Calculated properties

Calculations on a neutral Cl vacancy (site 1 of 2) in RbYIn2Cl6 (R3) (30-atom cell) with HSEsol yield a theoretical maximum gap around the Fermi energy of 2.356 eV, a theoretical ε(lowest unoccupied) − ε(highest occupied) of 0.940 eV, a net spin magnetization integrated over the cell of 1 μB and a largest atomic spin magnetic moment of 0.162 μB.
With r²SCAN, we obtain for the (100) intermetallic LaRuNiGa₂ surface (P4/nmm, No. 129) (4.3 Å thick film) a γ_surf of 1.12 J/m².
Calculations on Hg_Al (site 1 of 5) in titanium trialuminide (I4/mmm, No. 139) (x_Hg = 4.17%) with HISS yield a DOS within ~0.4 eV of EF of 0.300 states/eV per atom.
Calculations on intermetallic LaY₂Ni₉ (R3̄m, No. 166) with BEEF-vdW (remark: doubtful: it includes the strain energy of another functional's geometry) yield a formation energy of -0.38 eV atom⁻¹.
Calculations on Ge_Si (next to 3 Mo and 3 Ti) in Ti₅MoC₄Si₂ (P3m1, No. 156) (substitution level 1/8) with r²SCAN yield a DOS within ~0.4 eV of EF of 0.305 states/eV per atom.
Calculations on the (100) intermetallic Pd₄Au₃Sn₂ surface (C2/m, No. 12) (8.4 Å thick film) with r2SCAN+SOC (remark: doubtful: it includes the strain energy of another functional's geometry) yield a γ_surf of 1.19 J/m².
With PBEsol, we obtain for Si_Al (next to 6 Al, 3 Co, 2 Rh and 3 Ru) in intermetallic RuRhCoAl₃ (P3m1, No. 156) (substitution level 1/18) a substitution energy E_sub of -0.20 eV.
Calculations on the (100) vanadium(II) oxide surface (P4/nmm, No. 129) (9.8 Å thick film) with r²SCAN yield a γ_surf of 0.58 J/m².